Computed values

[optB88-vdW//rev-vdW-DF2] the reaction CH3CH2OH* → CH3CH2O* + H* on Ru(0001) precovered with 5.9 Cl per nm², 1.02 nm² cell (remark: the same calculation in rev-vdW-DF2 missed its lab check on clean surfaces' barriers): reaction barrier measured from the adsorbed reactant = 1.02 eV, reverse barrier height, Eb,rev, from products at infinite separation on the surface = 0.94 eV, ΔETS relative to the clean surface (gas-phase reference for both) = 0.01 eV
[PBEsol on HSE06 geometries] bixbyite indium(III) oxide, Zr-Mg pair (Zr_In–Mg_In), charge state +1, total spin 1/2, In sites with CN = 6 (avg. In–O 2.18 Å) and CN = 6 (avg. 2.19 Å), point group ≈ C1: net spin magnetization summed over all In sites = -0.01 electrons, net spin magnetization summed over all Mg sites = 0.00 electrons, net spin magnetization summed over all O sites = 1.02 electrons, net spin magnetization summed over all Zr sites = 0.00 electrons
[DFT-r2SCAN] monoclinic (P21/c) ZrO2 with Ca on 6.25% of the cation sites and compensating vacancies on 3.12% of the O sites, clamped to the polar phase's (001) plane at +2% biaxial strain, in its own lowest orientation, one quasi-random Zr30Ca2O62 cell (remark: not checked against measurements): minimum pseudocubic lattice parameter = 5.185 Å, intermediate-length cell edge in the pseudocubic setting = 5.203 Å, largest pseudocubic lattice parameter = 5.344 Å
[HSE06 on r2SCAN geometries] amorphous mixed oxide of indium, gallium and zinc in the atomic proportions 2:1:2, Zn atom (bonded to 4 O; to 5 O without the defect; 3.65 Å from the defect) at an O vacancy (charge +2; the missing O was bonded to 1 In, 1 Ga and 1 Zn; nearest metals Zn at 2.7 Å, Zn at 2.7 Å, Ga at 2.8 Å, In at 3.1 Å and Ga at 3.6 Å) (remark: such values missed their lab check; a learned potential made the glass; includes a lasting rearrangement of the glass; the sign means little, as η is near 1): ⁶⁷Zn quadrupolar coupling constant C_Q = 17.7 MHz